Zn₃Ga₂Se₆ (space group R3); hybrid DFT (HSE06); theoretical minimum direct band gap: 2.23 eV; bandgap calculated with spin–orbit coupling (SOC): 2.13 eV
La2InO2 (space group I4/mmm); DFT (r2SCAN); site magnetic moment (max.): 0.65 Bohr magnetons; saturation magnetic polarisation Js: 0.00 T; energy of the lowest non-ferromagnetic order relative to the ferromagnetic state: -34 meV per magnetic atom
Mo₂NiB₂ (molybdenum nickel boride) (space group Immm); DFT (r2SCAN); crystal density: 8.85 g/cm^3; energy above the lowest-energy combination of other phases: -24 meV atom⁻¹; cohesive energy: 6.16 eV/atom; total DOS at the Fermi energy: 0.35 per eV per atom [expt.: density = 8.836 g/cm³]
Ti₃V₅O₁₆ (space group Cm); r2SCAN+U; magnetic moment per atom: 0.21 μB/atom